Simulation summary

1. BeHg3S2Se2 (space group Fmm2): HSE06 calculated band gap E_g 1.04 eV